Compound, Case, Method, Remark, Result
"MeSH adsorbed on bare θ-TaN(0001), ending in Ta", "coverage 1.12 per nm², intact", r2SCAN+rVV10, "the surface is metastable, as it has a lower form; at best metastable, as a reacted form is lower in r2SCAN+rVV10", shortest bond from adsorbate S to surface Ta 2.46 Å; largest change in S-H bond length on adsorption 0.031 Å; largest change in S-C bond length on adsorption 0.014 Å; largest change in C-H bond length on adsorption 0.004 Å
H2S adsorbed on the bare (110) facet of Ta, "coverage 0.81 per nm², intact", rev-vdW-DF2, "at best metastable, as a reacted form is lower in r2SCAN+rVV10", shortest bond from adsorbate S to surface Ta 2.53 Å
"amorphous Ta2O5 bearing 4.7 OH per nm², with adsorbed H2S", "coverage 0.79 per nm², intact", r2SCAN+rVV10, "one small patch, and a learned potential made the glass; the surface is metastable, as it has a lower form", shortest bond from adsorbate S to surface Ta 2.95 Å; largest change in S-H bond length on adsorption 0.009 Å